Simulation summary

Formula, Space group, Theory, Modulus of elasticity in shear [GPa], Modulus of elasticity in tension [GPa]
LaRuSi, P4/nmm, r2SCAN+rVV10, 41, 105